We ran PBEsol on Co₂RhTi₃ (space group P4/mmm) and found that its net moment is 0.21 μB per atom. When GdOF (space group R-3m) is calculated with PBEsol+SOC, the net moment is 2.32 μB per atom. We ran BEEF-vdW on Gd2Si2O7 (space group C2/m) (at 20 GPa) and found that its net moment is 1.27 μB per atom. When Hf2TiMnAl3 (space group P6mm) (+1% uniaxial strain along [11-20]) is calculated with r²SCAN+rVV10 (remark: doubtful), the net moment is 0.31 μB per atom. We ran r²SCAN+SOC on Mg2LaScMn4Al2 (space group C222) and found that its net moment is 0.79 μB per atom. When NiCo₂FeN (space group P4/mmm) is calculated with PBEsol, the net moment is 1.16 μB per atom. We ran HSE03 on MgTiCu2 (space group P4/mmm) and found that its net moment is 0.22 μB per atom. When TiVTaS6 (space group P3m1) (on the lattice of TiSnTaS6) is calculated with rVV10+SOC, the net moment is 0.12 μB per atom. We ran Hartree-Fock on Zr₂FeLiO₆ (space group R3) and found that its net moment is 0.50 μB per atom. When Fe₃Mn (space group Pm-3m) is calculated with LDA (remark: doubtful), the net moment is 0.17 μB per atom. When layered perovskite VSr₂O₄ (biaxial ε∥ = +1%, (001) plane) is calculated with r²SCAN+SOC, the net moment is 0.14 μB per atom. When MnFePt4Ni4 (space group P2/m) is calculated with r2SCAN (remark: not the ground state), the net moment is 1.06 μB per atom. We ran r2SCAN on Mg3Sc4Ir (space group P4/mmm) (remark: doubtful) and found that its net moment is 0.05 μB per atom. When Ti2MoNi (space group Fm-3m) (on the lattice of Ti2MoAl) is calculated with v2-sregTM, the net moment is 0.00 μB per atom. We ran TASK on BiFe₂SbO₈ (space group Immm) (+0.8% uniaxial strain parallel to [100]) and found that its net moment is 0.00 μB per atom. We ran MVS on Au3Mn2 (space group I4/mmm) (remark: not the ground state) and found that its net moment is 1.73 μB per atom. When Zn₆TiSc₂ (space group P6/mmm) is calculated with r2SCAN, the net moment is 0.15 μB per atom. We ran HSE06 on PtFe₃B₂ (space group Fmm2) (fixed Fe₃NiB₂ cell) and found that its net moment is 1.33 μB per atom. When BaSrCaFeSe6 (space group F-43m) is calculated with r²SCAN+rVV10, the net moment is 0.36 μB per atom. We ran vdW-DF2 on AlCoF₅ (space group Immm) and found that its net moment is 0.43 μB per atom. When CrAuS₂ (space group R-3m) (biaxial ε∥ = +1%, (10-10) plane) is calculated with mBEEF, the net moment is 0.00 μB per atom. When BaCoAsO6 (space group P312) (on the lattice of BaRhAsO6) is calculated with r2SCAN, the net moment is 0.22 μB per atom. We ran BLYP+U on CdRuSr₂O₆ (space group C2/m) and found that its net moment is 0.20 μB per atom. When Ir₂FeTa (space group I-4m2) is calculated with MS-B86bl (remark: not the ground state), the net moment is 0.61 μB per atom.